sapphire (aluminum(III) oxide), point defect As_Al, charge +2, no free-carrier scattering, 1e20 defects/cm³, 300 K, relaxation-time approximation; PBEsol (partly with r2SCAN force constants) + T-matrix and Boltzmann transport (remark: the same calculation in r2SCAN missed its lab check on dopants that give free carriers; the defect's scattering is probably a little low); cut-off frequency below which phonon modes account for 50% of the lattice heat conduction 4.2 THz; mean free path below which phonons carry 50% of the heat 52 nm
gas-phase reaction AlHMe2 → AlHMe + Me; PBE0-D3(BJ) (remark: not checked against measurements); bond dissociation enthalpy (BDE) at 298 K 331.8 kJ/mol; reaction entropy at 298 K and 1 bar 149 J/(mol K)
ZnCu₂Zr₃ (Fd3̄m, cubic), r2SCAN structure; r2SCAN + spin-orbit coupling; ρ₀λ product (constant mean free path approximation) 18.7 ×10⁻¹⁶ Ω m²
HfI₄ + SiH₃N(CH₃)₂ → Hf(N(CH₃)₂)I3 + SiH₃I (ligand exchange, gas phase); PBE0-D3(BJ)//ωB97X-D3(BJ) (remark: not checked against measurements); enthalpy of activation at 298 K (singlet pathway, from separated reactants) 26.6 kJ/mol